DFT results

transition-state theory on optB88-vdW//r2SCAN+rVV10 run on amorphous Si3N4 surface with 4.3 NH2 nm⁻² and 4.3 NH nm⁻², reaction [C4H10N]H* + Hf(NMe2)4 → [C4H10N]Hf(NMe2)3* + HNMe2 (Hf(NMe2)4 = tetrakis(dimethylamido)hafnium) at a full inhibitor layer of butylamine (bound by BuNH2 → C4H11N*; 1.7 per nm²), less one molecule per cell,, 1.16 nm² slab cell, gas phase at 10 Pa (remark: not checked against measurements; its edge-sharing tetrahedra may be unusually reactive; one patch of a glass that a learned potential made; the slab has a lower form; with estimated vibrations) finished: base-10 logarithm of the per-site net rate in s⁻¹ at 150 °C, assuming no competing reactions = 1.6, base-10 logarithm of the per-site net rate in s⁻¹ at 250 °C, assuming no competing reactions = 0.9, base-10 logarithm of the per-site net rate in s⁻¹ at 350 °C, assuming no competing reactions = -0.2
transition-state theory on rev-vdW-DF2//r2SCAN+rVV10 run on methylated amorphous SiO2 with 2.8 Si-CH3/nm² and 1.4 OH/nm² (model of SiOCH), reaction O-H* + Hf(NMe2)4 → O-Hf(NMe2)3* + HNMe2 (Hf(NMe2)4 = tetrakis(dimethylamido)hafnium), 1.45 nm² slab cell, gas phase at 10 Pa (remark: this method missed its lab check on sticking probabilities; an upper limit; no saddle was found; one patch of a glass that a learned potential made; the slab may have a lower form) finished: base-10 logarithm of the per-site net rate in s⁻¹ at 150 °C, assuming no competing reactions = 4.1, base-10 logarithm of the per-site net rate in s⁻¹ at 250 °C, assuming no competing reactions = 4.1, base-10 logarithm of the per-site net rate in s⁻¹ at 350 °C, assuming no competing reactions = 4.0, base-10 logarithm of the per-site net rate in s⁻¹ at 450 °C, assuming no competing reactions = 4.0
transition-state theory on r2SCAN+rVV10 run on pristine Ru(0001), reaction Ru(EtCp)2 → C14H17Ru* + H* (by C-H scission; Ru(EtCp)2 = bis(ethylcyclopentadienyl)ruthenium) at a full inhibitor layer of iodoethane (bound by EtI → C2H4* + I* + ½ H2; 2.5 per nm²), 1.57 nm² slab cell, gas phase at 10 Pa (remark: not checked against measurements; assumes that the H is carried off; the inhibitors move aside, over an unknown barrier; with estimated vibrations) finished: base-10 logarithm of the per-site net rate in s⁻¹ at 150 °C, assuming no competing reactions = -2.6, base-10 logarithm of the per-site net rate in s⁻¹ at 250 °C, assuming no competing reactions = -2.4, base-10 logarithm of the per-site net rate in s⁻¹ at 350 °C, assuming no competing reactions = -2.3
transition-state theory on r2SCAN+rVV10 run on bare TiN(100), reaction triazole → C2H2N3* + H* (by N-H scission, on the surface's metal atoms; triazole = 1,2,4-triazole), 1.16 nm² cell, gas at 10 Pa (remark: this method missed its lab check on sticking probabilities; assumes that the H is carried off; with estimated vibrations) finished: base-10 logarithm of the per-site net rate in s⁻¹ at 150 °C, assuming no competing reactions = 2.0, base-10 logarithm of the per-site net rate in s⁻¹ at 250 °C, assuming no competing reactions = 2.0, base-10 logarithm of the per-site net rate in s⁻¹ at 350 °C, assuming no competing reactions = 1.7, base-10 logarithm of the per-site net rate in s⁻¹ at 450 °C, assuming no competing reactions = 1.5
transition-state theory on ωB97M-V//r2SCAN+rVV10 run on amorphous Al2O3 with 7.2 OH/nm², reaction O-H* + Hf(NMe2)4 → O-Hf(NMe2)3* + HNMe2 (Hf(NMe2)4 = tetrakis(dimethylamido)hafnium) at a full inhibitor layer of ethanol (bound by EtOH + OH* → C2H5O* + H2O; 5.4 per nm²), 1.11 nm² slab cell, gas phase at 10 Pa (remark: not checked against measurements; a surface atom is drawn up, over an unknown barrier; from a constrained structure, not a true saddle; one patch of a glass that a learned potential made; the slab has a lower form; the top may be a constrained point on the way into the layer; with estimated vibrations) finished: base-10 logarithm of the per-site net rate in s⁻¹ at 150 °C, assuming no competing reactions = -10.3, base-10 logarithm of the per-site net rate in s⁻¹ at 250 °C, assuming no competing reactions = -9.4, base-10 logarithm of the per-site net rate in s⁻¹ at 350 °C, assuming no competing reactions = -8.7
transition-state theory on r2SCAN+rVV10 run on pristine W(110), reaction [C6H13S]* + HfCp(NMe2)3 → NMe2* + [C6H13S]Hf(C5H5)(NMe2)2 (HfCp(NMe2)3 = (cyclopentadienyl)tris(dimethylamido)hafnium) at a full inhibitor layer of hexanethiol (bound by HexSH → C6H13S* + ½ H2; 6.1 per nm²), 1.48 nm² slab cell, gas phase at 10 Pa (remark: not checked against measurements; from a constrained structure, not a true saddle; the final products' energy is unknown; with estimated vibrations) finished: base-10 logarithm of the per-site net rate in s⁻¹ at 150 °C, assuming no competing reactions = -168.1, base-10 logarithm of the per-site net rate in s⁻¹ at 250 °C, assuming no competing reactions = -137.4, base-10 logarithm of the per-site net rate in s⁻¹ at 350 °C, assuming no competing reactions = -116.4
transition-state theory on optB88-vdW//r2SCAN+rVV10 run on amorphous HfO2 with 6.7 OH per nm², reaction O-H* + Hf(MeCp)2Me(OMe) → O-Hf(MeCp)2(OMe)* + CH4 (Hf(MeCp)2Me(OMe) = methoxo(methyl)bis(methylcyclopentadienyl)hafnium) at a full inhibitor layer of acetylacetone (enol) (bound by Hacac + OH* → C5H7O2* + H2O; 3.3 per nm²), 1.19 nm² cell, gas at 10 Pa (remark: not checked against measurements; a higher saddle may lie on the way; a spectator ligand has slipped on or left its metal; a surface atom is drawn up, over an unknown barrier; an unconfirmed saddle; one patch of a glass that a learned potential made; the separated products may be too high; with estimated vibrations) finished: base-10 logarithm of the per-site net rate in s⁻¹ at 150 °C, assuming no competing reactions = -24.0, base-10 logarithm of the per-site net rate in s⁻¹ at 250 °C, assuming no competing reactions = -20.4, base-10 logarithm of the per-site net rate in s⁻¹ at 350 °C, assuming no competing reactions = -17.9